Computed values

Within r²SCAN+rVV10 on rescaled r²SCAN geometries, the P–vacancy complex in copper (Fm-3m) (P next to 12 Cu) (remark: not checked against measurements) is found to have a ZPE-uncorrected E_bind(P_i–vacancy) with attraction taken as positive of 3.75 eV and a P–vacancy binding energy (relative to interstitial P, positive for attraction, with r2SCAN ZPE correction) of 3.78 eV.
Within r²SCAN+rVV10, the etch step *ZnBr + HBr(g) → *ZnBr-Br + H (on 1 O) (HBr splitting its H-Br bond; once the site has reacted with 1 HBr) on bare amorphous InGaZnO4 (at a site with one Zn that starts bonded to O at 1.95, O at 2.03, O at 2.04 and Br at 2.41 Å, 1.16 nm² cell) (remark: one patch of a glass that a learned potential made) is found to have a highest occupied level of the slab relative to the vacuum level before reaction of -7.12 eV, a vacuum-aligned LUMO level of the starting slab of -5.40 eV and an outward dipole moment of the cell at the TS relative to the unreacted surface of -0.23 e Å.
Within PBEsol ΔSCF on r²SCAN+rVV10 geometries, a surface O atom (bonded to 2 Zr, and to Si of the adsorbate; 0.2 Å above the adsorbate-free surface's top heavy atom) beside reacted SiCl4 (split into Cl3Si (on O and Zr) and Cl (on Zr)) on bare monoclinic ZrO2(-111) (coverage 0.75 per nm²) (remark: its lab check passed, but had no case like this; other products may be lower) is found to have a binding energy Eb of the oxygen 1s level with respect to the vacuum level of the surface without adsorbates (calibrated to one measured line) of 536.77 eV and a XPS chemical shift of O 1s from the substrate component of 1.43 eV.
Within hybrid DFT (HSE06), a defect pair of an Al vacancy and Ge incorporated on the Al sublattice (VAl–GeAl) in α-aluminium oxide (R-3c) (charge 0, spin 1, about C1 symmetry, nucleus: O with 3 Al at 1.77 to 1.85 Å, 3.11 Å from the atom with the most spin) (remark: the ground state is unsure) is found to have a ¹⁷O principal hyperfine coupling constant (smallest in magnitude) of -0.90 MHz, a principal component of A(¹⁷O) with the second-largest magnitude of -1.42 MHz, a principal component of A(¹⁷O) with the largest absolute value of -14.9 MHz and a core contribution to the ¹⁷O Fermi contact term of 3.82 MHz.
a pair of neutral F and Ta atoms in vacuum (lowest electronic state found, relative to the separate atoms) was studied in scalar-relativistic PBE0 (remark: not checked against measurements; lacks spin-orbit coupling, which matters here), where its two-body interaction energy at 1.4 Å separation equals 0.027 eV and its two-body interaction energy at 1.5 Å separation equals -3.287 eV.
Within ωB97M-V/C-PCM//B3LYP-D4, the aqueous cleavage of the Si-H bond of Si(GeH3)2(SiH3)-H (a cluster model of SiGe) by OH⁻ (3 further explicit waters, etchant at 1 mol/L, associative path) (remark: this method missed its lab check) is found to have a maximum Gibbs energy rise from the reactants or any minimum to a later transition state at 25 °C of 71.6 kJ mol⁻¹ and a log10(k_Eyring/s⁻¹) per bond at 25 °C with 1 mol/L etchant of 0.2.
Within hybrid DFT (HSE06), Nb6Zn7 (R-3m) (r2SCAN structure) is found to have a Fermi velocity averaged over the Fermi surface of 4.38 ×10⁵ m/s.
Within r²SCAN+rVV10, a freestanding Hf0.5Zr0.5O2 membrane with (101) faces and 8 cation layers, derived from the polar oIII polymorph (Pca2_1) (polar axis c, Hf and Zr in alternate planes, with 1 × (F⁻ added on the positive face and O replaced by F on the negative face) per 37 Å² cell) (remark: not checked against measurements) is found to have an ECoN in cation layer 1 (numbered from the positive face of the polarization) of 5.1, an ECoN in cation layer 2 (numbered from the positive face of the polarization) of 6.6, an ECoN in cation layer 3 (numbered from the positive face of the polarization) of 6.8, an ECoN in cation layer 4 (numbered from the positive face of the polarization) of 6.7, an ECoN in cation layer 5 (numbered from the positive face of the polarization) of 6.7 and an ECoN in cation layer 6 (numbered from the positive face of the polarization) of 6.8.
Interstitial Ru in 4H-SiC (P63mc) (4H polytype, charge -2, atom: Si with 4 C at 1.87 to 2.00 Å and 1 Ru at 2.28 Å, 2.3 Å from the defect) was studied in PBEsol ΔSCF on r²SCAN geometries (remark: such values missed their lab check; the frozen core may make Si's shifts 10 to 20% too large), where its Si 2p binding energy shift with respect to the corresponding site in the pristine bulk equals -1.03 eV and its ΔEB(Si 2p) relative to the perfect-crystal Si site average equals -1.01 eV.
Within harmonic transition-state theory on optB88-vdW//rev-vdW-DF2, dissociation of H from adsorbed SiHOC(CH3)(CHC(CH3)(O)), leaving SiOC(CH3)(CHC(CH3)(O))* with H* also adsorbed, at Mo(111) (remark: the same calculation in rev-vdW-DF2 missed its lab check on barriers; the barrier may be far too high, as the path may not begin at the reactant's lowest pose) is found to have a base-10 logarithm of the forward reaction rate constant in s⁻¹ at 200 °C of 9.9, a base-10 logarithm of the forward reaction rate constant in s⁻¹ at 300 °C of 10.5, a base-10 logarithm of the forward reaction rate constant in s⁻¹ at 400 °C of 11.0 and a log10 of the backward rate constant in site⁻¹ s⁻¹ at 300 °C and unit coverages of 7.8.
An In atom (bonded to 6 O; 3.02 Å from the defect) at an O vacancy holding two H (charge +2; as one H on metal and a hydroxyl; the missing O was bonded to 1 Ga and 3 Zn; nearest metals Zn at 1.8 Å, Zn at 1.9 Å, Zn at 2.1 Å, Ga at 2.4 Å and In at 3.4 Å) in amorphous mixed oxide of indium, gallium and zinc in the atomic proportions 1:2:1 was studied in DFT (r2SCAN) (remark: such values missed their lab check, which had only other elements; a learned potential made the glass), where its QCC C_Q for In-115 equals 256 MHz and its asymmetry ηQ of the quadrupole coupling tensor equals 0.32.
A surface W atom (bonded to H and 10 W, and to C of the adsorbate; 0.1 Å above the adsorbate-free surface's top heavy atom; one of 2 alike) beside reacted SiH3(NiPr2) (split into C6H16NSi (on W) and H (on W)) on bare W(110) (coverage 0.88 per nm²) was studied in r²SCAN ΔSCF on r²SCAN+rVV10 geometries (remark: its lab check passed, but had no case like this; other products may be lower), where its EB(W 4f7/2) (EF = 0, calibrated to one experimental line) equals 31.22 eV, its XPS chemical shift of W 4f7/2 from the substrate component equals -0.17 eV, its initial-state part of BE(W 4f7/2) − BE(substrate W 4f7/2) equals -0.08 eV and its screening component of the substrate-referenced tungsten 4f7/2 binding-energy shift equals -0.09 eV.
a parallel bilayer of PtS2 on H-MoTe2 in AbA AbC stacking (sites lettered from the bottom, anions in capitals, strained to a common lattice) was studied in DFT (LDA) (remark: not checked against measurements), where its E_rel (reference: AbA BcA stacking) equals 123.66 meV per unit cell, its perpendicular distance between facing atomic planes of neighbouring layers equals 3.881 angstrom and its electrostatic potential jump from the vacuum below to the vacuum above equals -145.4 mV.
Interstitial Na (Na_i) in 1T-hafnium disulphide (P-3m1) was studied in hybrid DFT (HSE06) (remark: a lower state may be missing; this method missed its lab check), where its highest stable charge state equals 1 e and its minimum stable charge state equals 0.00 e.
the electron-induced fragmentation of a free SiH3(OAc) molecule into SiH3 + OAc⁺ + 2e⁻ with the ion in a rearranged structure was studied in PBE0-D3(BJ)//ωB97X-D3(BJ) (remark: not checked against measurements), where its Eth (thermochemical, 0 K) equals 12.44 eV.
Within r²SCAN+rVV10, a 2-atom molybdenum nucleus on the surface of monolayer MoS2 (unreacted with the surface) (remark: this method missed its lab check; rests on an intact structure that is metastable against reacting with the surface) is found to have an energy of the heaped or upright form less the flat-lying form of 0.22 eV.